DFT results

Compound, Case, Theory, Remark, Result
adlayer of acac on Sc/Si-terminated ScSi(010) (axes c < a < b), "1.16 nm² cell, acac: acetylacetonate", r2SCAN+rVV10//rev-vdW-DF2, not checked against measurements; lies above a mixture of thinner and denser layers in rev-vdW-DF2, "mean formation energy per adsorbate (1.7 per nm², against CH4(g), H2O(g) and H2(g)) 2.69 eV"
hafnon (HfSiO4), "vacant Hf site (Va_{Hf}), charge -2, atom: O with 1 O at 1.49 Å, 1 Si at 1.71 Å and 1 Hf at 2.35 Å, 2.3 Å from the defect", DFT-r2SCAN, -, Bader charge of O (ground state) -0.85 e; change in the Bader charge of O (from the perfect crystal) 0.63 e